First-principles data

AlInO3 (R3c), (11-20) surface, 5.2 Å film by DFT (LDA) → electron affinity 5.4 eV
Rb₂Se₃ (Cmc2₁, no. 36), (110) face, 18.7 Å slab by PBE+D3 → electron affinity 2.8 eV
Mg₃Zn₂O₅ (Immm, no. 71), (001) face, 7.5 Å slab by PBE+D3(BJ) → electron affinity 3.1 eV
VOCl (Pmmn), sheet, 2 layers by DFT-r2SCAN → electron affinity 5.4 eV
TiSnS₄ (Imma, no. 74), (110) face, 7.6 Å slab by DFT-PBEsol → electron affinity 5.7 eV
SnGeO₄ (P2₁/c, no. 14), (001) face, 4.9 Å slab by DFT-PBEsol → electron affinity 6.3 eV
TiSiO₄ (titanium orthosilicate) (Cmmm, no. 65), (010) face, 12.5 Å slab by PBE+U → electron affinity 6.0 eV
MoSeTe (P6₃mc, no. 186), two-dimensional structure, 3-layer by DFT (LDA) (remark: doubtful) → electron affinity 5.4 eV
ZrTiO₄ (zirconium titanate), thin (100)-oriented layer, ~10 Å thick, outermost O replaced by S by DFT-r2SCAN → electron affinity 4.8 eV
LaSiGeTaO8 (I-4m2), (100) surface, 10.4 Å film by HSE06@PBE → electron affinity 3.6 eV
wurtzite lithium chloride, (112̄0) face, 7.9 Å slab by r2SCAN+D4 → electron affinity 1.3 eV
HfTiO₄ (hafnium titanate) (I4₁/amd, no. 141), (110) face, 4.8 Å slab by DFT-PBE → electron affinity 4.5 eV
ZrSiC₂ (R3m, no. 160), (112̄0) face, 9.9 Å slab by SCAN → electron affinity 2.7 eV
CdSe (cadmium selenide), thin (101̄0)-oriented layer, ~11 Å thick, outermost Se replaced by Te by DFT-PBE → electron affinity 4.2 eV
GeZrO₄ (Cmmm, no. 65), (100) face, 13.1 Å slab by DFT-r2SCAN → electron affinity 6.5 eV
BiSbTe₃ (C2/m, no. 12), two-dimensional structure, 2-layer by PBE+D3 → electron affinity 4.5 eV
AlN (aluminum nitride), (101̄0) face, 13.5 Å slab by HSE06@PBE → electron affinity 2.6 eV [experiment: AlN (P63mc): electron affinity 1.9 eV]
Na3ScCl6 (P21/c), (010) surface, 14.4 Å film by DFT-PBE → electron affinity 3.7 eV
In2AlP3 (Cc), (010) surface, 18.2 Å film by DFT-PBEsol → electron affinity 4.3 eV
GeBiSbTe₄ (P2₁/m, no. 11), two-dimensional structure, 2-layer by DFT (LDA) → electron affinity 4.5 eV
InGaAlSb₃ (P3m1, no. 156), (112̄0) face, 8.9 Å slab by DFT (LDA) → electron affinity 4.2 eV
GeSiO₄ (Pc, no. 7), (010) face, 5.1 Å slab by PBE0@PBE → electron affinity 3.1 eV
orthorhombic magnesium silicon nitride, (100) face, 13.2 Å slab by PBE+D3 → electron affinity 2.6 eV
Ge₄Si₃C (Cm, no. 8), (010) face, 9.4 Å slab by SCAN → electron affinity 4.7 eV
WSe₂ (tungsten diselenide), neutral vacancy on the Se sublattice (V_Se) in a sheet, periodic cell with 36 atoms by DFT-PBEsol → electron affinity 4.0 eV
Mg5ZnO6 (C2/m), (100) surface, 19.0 Å film by DFT-PBEsol → electron affinity 1.8 eV
Cd₆S₃TeSe₂ (P31m, no. 157), (101̄0) face, 6.5 Å slab by DFT-PBE → electron affinity 4.0 eV
Li₄NF (I4₁/a, no. 88), (001) face, 7.4 Å slab by DFT-PBEsol → electron affinity 1.5 eV
w-boron nitride, (112̄0) face, 10.2 Å slab by SCAN → electron affinity 2.4 eV [experiment: BN (cubic, F-43m): electron affinity -0.3 eV]
InGaSSe (R3m), sheet, 2 layers by optB86b-vdW → electron affinity 4.8 eV
Al2AsSb (P3m1), (11-20) surface, 6.3 Å film by DFT-PBEsol → electron affinity 4.6 eV
Si₂GeSn (R3m, no. 160), (112̄0) face, H-terminated 4.1 Å slab by revPBE → electron affinity 2.9 eV